Formula  Symmetry  Case  Functional  Remark  Result
[Bi(OH)₃] (solvent: water)  -  trigonal pyramidal, singlet  B3LYP-D4/C-PCM with no outer waters  -  shortest Bi–O(hydroxo) bond distance 2.138 Å; Bi–OH bond length (max) 2.149 Å
CO overlayer on CoAl(110) with both Al and Co exposed  -  0.91 nm² cell  rev-vdW-DF2  not checked against measurements; the program warned about an electronic state  average adsorption energy per adsorbate at a coverage of 4.4 nm⁻² (negative if bound) -2.30 eV
gas-phase dissociative ionization e⁻ + BCl3(NHMe2) → BCl3 + HNMe2⁺ + 2 e⁻  -  -  ωB97M-V//ωB97X-D3(BJ)  not checked against measurements  thermodynamic threshold energy at 0 K 9.56 eV
single gas-phase pair of neutral Cr and In atoms  -  lowest electronic state found, relative to the separate atoms  scalar-relativistic PBE0  not checked against measurements  pair interaction energy at an interatomic distance of 2 Å 2.270 eV; pair interaction energy at an interatomic distance of 2.2 Å 0.562 eV; pair interaction energy at an interatomic distance of 2.4 Å -0.420 eV; pair interaction energy at an interatomic distance of 2.6 Å -0.850 eV
gas-phase ligand-exchange reaction NbBr₅ + SiH₂Cl₂ → NbBr₄Cl + SiH₂BrCl  -  -  PW6B95-D3(BJ)//ωB97X-D3(BJ)  not checked against measurements  298 K reaction enthalpy 6.8 kJ mol⁻¹
the gas-phase reaction Zr(OSiMe3)4 → Zr(OSiMe3)3 + OSiMe3  -  -  a collision-limit estimate on ωB97M(2)//PBE0-D3(BJ)  not checked against measurements  log10 of an upper bound on the high-pressure rate constant in s⁻¹ at 200 °C -41.4; log10 of an upper bound on the high-pressure rate constant in s⁻¹ at 300 °C -30.5; log10 of an upper bound on the high-pressure rate constant in s⁻¹ at 400 °C -22.8
structurally rearranged OH-functionalized amorphous Al₂O₃ that has adsorbed 7.2 HCl molecules per square nanometer  -  1.11 nm² cell  r2SCAN+rVV10  a rebuilt layer, which a real surface needn't reach; from a provisional projection; one patch of a glass that a learned potential made  mean Al–O back-bond ICOHP on the unmodified surface (bonds that stay intact, surface Al later lifted and bonded to 3 added Cl) -5.55 eV; ICOHP on the modified surface averaged over the intact backbonds to O neighbors of a raised surface Al bearing 3 added Cl -5.38 eV
Sn at the Σ3 (111) symmetric tilt boundary about [11̄0] in bcc Mo  -  1.45 solute atoms per nm²  RPBE  the same calculation in r2SCAN missed its lab check  segregation energy at the most stable site, relative to the most stable site in bulk Mo (negative = bound) -1.04 eV
4H-SiC  P6₃mc  carbon–nitrogen defect pair (C_Si–N_C), 4H polytype, charge +1, Cs symmetry, local vibrational mode: the highest of 3  r²SCAN  may lie within the host's longitudinal optical band  harmonic vibrational frequency shift on substituting ¹³C for the defect's ¹²C -19.4 cm-1
gaseous Ru(PF3)3  -  name: tris(trifluorophosphine)ruthenium  ωB97M-V without VV10//ωB97X-D3(BJ)  a ground state's spin is unsure  total dipole moment 2.37 D
gas-phase dissociative ionization e⁻ + Hnacnac → CH3NHC(CH2)CHC(CH3)NCH3⁺ (rearranged) + H + 2 e⁻  -  parent molecule: N,N'-dimethyl-2,4-pentanediimine (enamine)  B2GP-PLYP-D3(BJ)//ωB97X-D3(BJ)  this method's mean absolute error is over its lab check's limit  thermodynamic threshold energy at 0 K 10.36 eV
single gas-phase pair of neutral Be and Bi atoms  -  lowest electronic state found, the interaction energy over the bare nuclei's repulsion  scalar-relativistic r2SCAN  not checked against measurements; lacks spin-orbit coupling, which matters here  Coulomb screening function at an internuclear distance of 0.8 Å 0.0217; Coulomb screening function at an internuclear distance of 0.9 Å 0.0156; Coulomb screening function at an internuclear distance of 1 Å 0.0113; Coulomb screening function at an internuclear distance of 1.1 Å 0.00832; Coulomb screening function at an internuclear distance of 1.2 Å 0.00615; Coulomb screening function at an internuclear distance of 1.3 Å 0.00454
Si2N2O  Cmc21  Al on Si's site, in its lowest form at each charge  HSE  the supercell may bias an open shell's anisotropy; not checked against measurements  rate of change of the formation energy with equibiaxial tensile strain in (001), charge +1, Fermi level at the top of the valence band -60 meV/%; strain coefficient of the formation energy for uniaxial stress along [100], tension positive, charge state q = +1, EF = VBM -29 meV/%
anatase (TiO₂)  -  iron atom occupying a titanium lattice site, charge +1, spin 3/2, about D2d symmetry, nucleus: O with 3 Ti at 1.88 to 1.99 Å, 4.21 Å from the atom with the most spin, mean of 4 alike  HSE  a lower, rearranged state exists  ¹⁷O isotropic hyperfine coupling constant 0.21 MHz; uniaxial hyperfine constant b of the oxygen-17 nucleus (A∥ = a + 2b) 0.34 MHz; ¹⁷O nuclear quadrupole coupling e²Qq/h -1.59 MHz; EFG asymmetry parameter η 0.62; ∫(ρ↑ − ρ↓) dV over the atom's Voronoi cell -0.006 electrons; atomic p spin population ρp (PAW sphere) -0.006 electrons
O at the Σ7 (21-30)[0001] symmetric tilt grain boundary in hcp Ru  -  interstitial, 3.28 solute atoms per nm²  PBEsol + Landauer transport  the same calculation in r2SCAN missed its lab check on pure metals' clean boundaries  solute-induced increase in specific grain boundary resistance 0.154 fΩ m²; RA 0.734 fΩ m²; mean electron reflection probability 51.7 %; area-normalised Landauer conductance, G/A 0.7042 ×10¹⁵ S/m²
bare (111)-oriented Cu₂O surface  -  ordered monolayer of the thiol C11H24S (R-SH → RS* + H*, R = undecyl, H* on a surface anion), 4.84 molecules per nm², 3 per cell  rev-vdW-DF2  this kind of calculation missed its lab check; such changes were mostly too negative; a non-stoichiometric surface may be more stable; the molecules pull a cation off the surface, and may etch it  coating-induced vacuum level shift without band bending -1.63 eV
loss of one N atom from adsorbed CH₃N to the surface, forming CH₃* and N*, on Al-terminated CuAl₂(001) (θ phase)  -  -  rev-vdW-DF2  this method missed its lab check  reaction barrier measured from the adsorbed reactant 1.74 eV
amorphous Si3N4 with 4.3 NH2 and 4.3 NH per nm²  -  reaction NH2* + Hacac → acac* + NH3 (Hacac = acetylacetone (enol)), 1.16 nm² cell, gas at 10 Pa  transition-state theory on HSE06-D3(BJ)//r2SCAN+rVV10  r2SCAN+rVV10 missed its lab check on sticking probabilities; a higher saddle may lie on the way; an upper limit; its edge-sharing tetrahedra may be unusually reactive; one patch of a glass that a learned potential made; the slab has a lower form  log₁₀ of the net reaction rate per surface site (s⁻¹) at 150 °C, side reactions ignored -4.3; log₁₀ of the net reaction rate per surface site (s⁻¹) at 250 °C, side reactions ignored -3.8; log₁₀ of the net reaction rate per surface site (s⁻¹) at 350 °C, side reactions ignored -3.4; log₁₀ of the net reaction rate per surface site (s⁻¹) at 450 °C, side reactions ignored -3.2
hexagonal La₂O₃  P3̄m1  germanium–nitrogen defect pair (Ge_La–N_O), charge +2, at a 4-fold site of O, C1 symmetry, local vibrational mode: the 3rd highest of 3 found about its light atoms  RPBE at r2SCAN's lattice  its lab check passed, but had no case like this; further local modes may be missing  harmonic wavenumber 621 cm-1
single gas-phase pair of neutral Zn and Ir atoms  -  lowest electronic state found, relative to the separate atoms  scalar-relativistic LDA  not checked against measurements; lacks spin-orbit coupling, which matters here  pair interaction energy at an interatomic distance of 1.6 Å 8.083 eV; pair interaction energy at an interatomic distance of 1.8 Å 1.316 eV; pair interaction energy at an interatomic distance of 2 Å -1.192 eV; pair interaction energy at an interatomic distance of 2.2 Å -1.628 eV
diamond cubic Si  -  nitrogen–zinc defect pair (N_Si–Zn_Si), in its lowest form at each charge  r²SCAN  -  algebraically smallest eigenvalue of Pij, the elastic dipole tensor, in the -1 charge state with EF at the valence-band edge (positive if the crystal expands) -14.0 eV; intermediate principal component of the defect elastic dipole in charge state -1, Fermi energy at the valence-band maximum, positive for a defect that expands the host -14.0 eV; P_max(q = -1, EF = E_VBM), largest eigenvalue of the elastic dipole tensor (positive = expansion) -7.7 eV
polar orthorhombic (Pca21) HfO2 with Si on 6.25% of the cation sites and uncompensated vacancies on 3.12% of the O sites  -  stress-free, one quasi-random Hf30Si2O62 cell, single domain, axis 1 the long one and 3 along the polarization as counted from fluorite  r2SCAN+rVV10  not checked against measurements  stiffness tensor element c44 92 GPa; stiffness tensor element c55 79 GPa; stiffness tensor element c66 115 GPa
reaction GeHI₃⁺(g, rearranged) → GeI₃⁺(g) + H(g)  -  -  ωB97M-V//ωB97X-D3(BJ)  not checked against measurements  ΔE of dissociation at 0 K 1.42 eV
polar orthorhombic (Pca21) HfO₂  -  clamped to the polar phase's (101) plane at -3% biaxial strain, in its own lowest orientation  r2SCAN+rVV10  not checked against measurements  smallest pseudocubic lattice constant 4.868 Å; intermediate pseudocubic lattice parameter 5.034 Å; longest edge of the pseudocubic cell 5.231 Å